| Crystal | Space group | System | Method | Result |
|---|---|---|---|---|
| Al3Ru | Pmmn | - | DFT (PBEsol) | electronic DOS in a window of about ±0.2 eV centered on the Fermi energy 0.575 states/eV per atom |
| La4Se3Sn | I4/mmm | -0.8% uniaxial strain along [100] | DFT-LDA | electronic DOS in a window of about ±0.2 eV centered on the Fermi energy 0.402 states/eV per atom |
| CuHf2In | P4/mmm | - | r2SCAN-L | electronic DOS in a window of about ±0.2 eV centered on the Fermi energy 0.699 states/eV per atom; average band velocity magnitude at EF 3.084 10⁵ m/s |
| SeTe5Zr3 | R3 | on the lattice of Pt3Te5Se | r2SCAN+D3(BJ) | electronic DOS in a window of about ±0.2 eV centered on the Fermi energy 0.318 states/eV per atom |